Computed values

K3EuV2O8 [P2_1/m] was studied in r2SCAN, where its E above hull equals 0.0 meV per atom, its cohesive energy E_c equals 5.31 eV/atom and its mass density equals 3.79 g cm⁻³.